Computed values

Ti4Nb4Zn (I4/mmm), (100) surface, 9.4 Å film by r2SCAN+rVV10 => density of states within about 0.2 eV of the Fermi level 1.246 states/eV per atom